Calculated properties

A platinum interstitial (Pt(i)) in sapphire (Al2O3) (q = +4) was studied in r2SCAN (remark: metastable, as the same atoms form a lower defect), where its q_Bader(O) averaged over 6 atoms 2.0 Å from the defect center equals -1.37 e, its q_Bader(Al) averaged over 2 atoms 2.4 Å from the defect center equals 2.49 e, its q_Bader(Al) averaged over 6 atoms 2.9 Å from the defect center equals 2.51 e and its Bader charge of one O atom 3.3 Å from the defect center equals -1.67 e.

Within r2SCAN, a zirconium–vacancy defect pair (ZrLa–VLa) in hexagonal La2O3 (charge -2, atom: O with 3 La at 2.29 to 2.33 Å, 2.5 Å from the defect) is found to have a net Bader charge on O in the ground state of -1.33 e and an O Bader charge variation ΔQ with respect to the perfect lattice of 0.03 e.